Computed values

| Crystal | Symmetry | Theory | Result |
|---|---|---|---|
| Sr3SnS4 | R3m, no. 160 | r2SCAN+rVV10 | mean atomic volume 27.0 Å^3/atom |
| Y2AlSi3 | P-6m2, no. 187 | DFT-r2SCAN | calculated VBM–CBM gap 0.00 eV |